{"formula": "non-crystalline In-Zn oxide of metal composition In:Zn = 5:1", "case": "In atom (bonded to 6 O at 2.05 to 2.62 Å), non-defective cell, melt-quench realization 4", "xc": "r²SCAN with semicore states", "remark": "such values missed their lab check, which had only other elements; a learned potential made the glass", "quadrupole coupling C_Q of ¹¹⁵In [MHz]": 322}
{"formula": "unsupported 8-cation-layer (101) slab cleaved from ferroelectric o-Hf0.5Zr0.5O2 (Pca21)", "case": "1:1 replacement of O with NH on both faces, 3 per face per 37 Å² cell, Hf and Zr occupying alternate planes, polar along c", "xc": "r²SCAN+rVV10", "remark": "not checked against measurements; the bare film is only metastable; it may have no barrier to the lower form; sensitive to the arrangement of H; only metastable", "change in ionisation energy from the bare film (from the bulk band edge, mean of both faces) [eV]": -0.84}
{"formula": "amorphous In-Ga-Zn oxide (In:Ga:Zn = 2:3:1)", "case": "Ga atom (bonded to 4 O; 3.90 Å from the defect) at interstitial H (charge +1; as a hydroxyl; nearest metals Ga at 2.4 Å, Ga at 2.5 Å, In at 2.7 Å, Ga at 2.9 Å and Ga at 3.0 Å)", "xc": "r²SCAN", "remark": "not checked against measurements; a learned potential made the glass; without the cell's charged background, about 0.2 eV higher per unit of positive charge; with the core hole its sign may differ", "initial-state Ga 1s binding-energy shift (relative to its element's mean in the defect-free film) [eV]": 0.09, "initial-state Ga 1s binding-energy shift (relative to the same atom without the defect) [eV]": 0.15}
{"formula": "Si dangling bond backed by two O and one Si near the SiO2/Si(110) interface", "case": "1.4 Å into the amorphous SiO2 from interface 1, total charge 0, reaction: Si-H + HCl → Si-Cl + H2", "xc": "r²SCAN+rVV10", "remark": "one path at one site in one model; the products have a lower arrangement; not checked against measurements", "energy of the final state relative to the neutral passivated site alone and HCl in the gas [eV]": -0.33}
{"formula": "non-crystalline Ga-Zn oxide of metal composition Ga:Zn = 5:1", "case": "O atom (bonded to 3 Ga at 1.88 to 1.90 Å), non-defective cell, melt-quench realization 8", "xc": "r²SCAN with semicore states", "remark": "such values missed their lab check; a learned potential made the glass", "quadrupole coupling C_Q of ¹⁷O [MHz]": 6.66}
{"formula": "Ir", "sg": "Fm-3m", "case": "(111) cleavage through a layer of interstitial F, 1 F per 4 primitive in-plane unit cells (planar density 3.91 × 10¹⁴ cm⁻²), electrically neutral cell, fracture plane between layers initially 2.22 Å apart", "xc": "r²SCAN", "remark": "not checked against measurements; r2SCAN probably overstates the clean faces' magnetism", "change in the rigid work of separation per F atom (from the pure crystal's) [eV]": -4.92, "peak traction (in rigid separation) [GPa]": 15.4, "relative change in the peak traction (from the pure crystal's) [%]": -63.7}
{"formula": "amorphous InGaZnO4", "case": "In atom (neighbours O at 2.06, 2.18, 2.20, 2.21, 2.27 and 2.32 Å; nearest metal Ga at 3.08 Å; 6.27 Å from the defect) at an O vacancy holding one H (charge 0; as H on metal; the missing O was bonded to 3 In and 1 Zn; nearest metals Zn at 1.8 Å, In at 2.2 Å, In at 2.4 Å, In at 2.4 Å and Ga at 3.7 Å)", "xc": "LAK on r²SCAN geometries", "remark": "not checked against measurements; a learned potential made the glass; it may ionize in a larger cell; the isotropic part lacks core polarization; this form is never the stable one in HSE06", "isotropic ¹¹⁵In hyperfine coupling [MHz]": 101, "principal ¹¹⁵In hyperfine value (smallest in size) [MHz]": 98.0, "principal ¹¹⁵In hyperfine value (middle in size) [MHz]": 98.0, "principal ¹¹⁵In hyperfine value (largest in size) [MHz]": 107}
{"formula": "gaseous TaMe5", "case": "name: pentamethyltantalum", "xc": "G0W0@ωB97X-D3(BJ)//ωB97X-D3(BJ)", "remark": "not checked against measurements", "binding energy of occupied level 1 (counted from the highest, with levels of like energy grouped) [eV]": 9.2, "binding energy of occupied level 2 (counted from the highest, with levels of like energy grouped) [eV]": 10.2, "binding energy of occupied level 3 (counted from the highest, with levels of like energy grouped) [eV]": 10.4, "binding energy of occupied level 4 (counted from the highest, with levels of like energy grouped) [eV]": 11.6, "binding energy of occupied level 5 (counted from the highest, with levels of like energy grouped) [eV]": 12.5, "binding energy of occupied level 6 (counted from the highest, with levels of like energy grouped) [eV]": 13.1}